First-principles data

When SrCa3Cu2Sb2 in P-4m2 is calculated with DFT (LDA), the energy of mixing from Sr2CuSb and Ca2CuSb in the Fm-3m structure is 8.599 meV/atom.